DFT results

1L-MoS2, one impact of a neutral 25 eV H atom, incident along the normal, on a line that passes 1.44 Å from S at the top and 1.89 Å from S at the top, slab at 0 K, at the moment of the greatest force on the projectile by RPBE on r²SCAN geometries (remark: not checked against measurements; one trajectory, not a mean) → system potential energy measured from that of the unperturbed target and the free projectile 0.78 eV
chlorinated monoclinic HfO2(-111), with 2.3 terminal Cl and 6.9 bridging Cl per nm², one impact of a neutral 25 eV Ar atom, incident along the normal, aimed at a point 0.1 Å from the highest atom, which is Cl, on a line that passes 0.07 Å from Cl 2.1 Å above the top and 0.70 Å from Hf 0.2 Å below the top, slab at 0 K, at the moment of the greatest force on the projectile by RPBE on r²SCAN geometries (remark: not checked against measurements; one trajectory, not a mean) → system potential energy measured from that of the unperturbed target and the free projectile 12.92 eV